Simulation summary

r2SCAN+rVV10 predicts that manganese substituting for magnesium in magnesium vanadium oxide (MgVO3) [Cmcm] (1 of 6 replaced) has a net spin moment of the cell of 11 μB and a largest spin moment on one atom of 4.067 μB.

r2SCAN+rVV10 gives Br substituting for S (next to 3 Mo) in WMoSTe3 [P3m1] (1 in 6) (remark: doubtful: the moment doesn't fit the electron count, so bands are partly filled on this k-mesh) a net spin moment of the cell of 0.656 μB and a largest spin moment on one atom of 0.167 μB.

vdW-DF-cx gives a neutral vacancy on the phosphorus sublattice in Na2AgPO4 [I-42m] (32-atom simulation cell) a net spin moment of the cell of 1 μB and a largest spin moment on one atom of 0.263 μB.

r2SCAN gives a neutral Hg-on-Mn antisite in HgMnO3 [R-3] (40-atom cell) a net spin moment of the cell of 1 μB and a largest spin moment on one atom of 2.592 μB.

AM05 predicts that Au substituting for Sn in Sr2SnO4 [P42/ncm] (1 in 4) (remark: doubtful: the moment doesn't fit the electron count, so bands are partly filled on this k-mesh) has a net spin moment of the cell of 0.757 μB and a largest spin moment on one atom of 0.269 μB.

rVV10 predicts that lead substituting for lithium in lithium magnesium nitride [F-43m] (1 of 16 replaced) (remark: doubtful: the moment doesn't fit the electron count, so bands are partly filled on this k-mesh) has a net spin moment of the cell of 0.776 μB and a largest spin moment on one atom of 0.116 μB.

r2SCAN gives a neutral vacancy on the gallium sublattice (site 3 of 6) in Ga6NP5 [P3m1] (48-atom simulation cell) (remark: doubtful: the moment doesn't fit the electron count, so bands are partly filled on this k-mesh) a net spin moment of the cell of 1.207 μB and a largest spin moment on one atom of 0.404 μB.

rev-vdW-DF2+U predicts that bromine substituting for oxygen (2-fold site) in wolframite-type indium vanadate (1 of 16 replaced) has a net spin moment of the cell of 1 μB and a largest spin moment on one atom of 0.991 μB.

r2SCAN+D3(BJ) predicts that Ba substituting for K in KNaRu2O6 [C2/c] (1 in 4) (remark: not the ground state) has a net spin moment of the cell of 7 μB and a largest spin moment on one atom of 0.491 μB.

PBEsol gives tin substituting for arsenic in CoAsO4 [Imma] (1 of 4 replaced) (remark: doubtful: it relaxed to a cell whose proportions differ from the given one's by over 8%) a net spin moment of the cell of 1 μB and a largest spin moment on one atom of 0.202 μB.

PBEsol predicts that cadmium substituting for indium (site 6 of 6) in ZnIn6GeN8 [Pm] (1 of 12 replaced) (remark: doubtful) has a net spin moment of the cell of 0.113 μB and a largest spin moment on one atom of 0.034 μB.

r2SCAN+rVV10 predicts that tin substituting for aluminum (site 5 of 8) in ordered AlP0.5As0.5 [P3m1] (1 of 32 replaced) (remark: doubtful: the moment doesn't fit the electron count, so bands are partly filled on this k-mesh) has a net spin moment of the cell of 0.556 μB and a largest spin moment on one atom of 0.081 μB.